## trigonal Ga1 O3 Pb1 (space group #162)
DFT (PBEsol) results
GH: 25.95 GPa
E_VRH: 69.62 GPa
elastic modulus C11: 162.5 GPa
elastic modulus C12: 63.53 GPa
elastic modulus C13: 35.51 GPa
elastic modulus C33: 96.80 GPa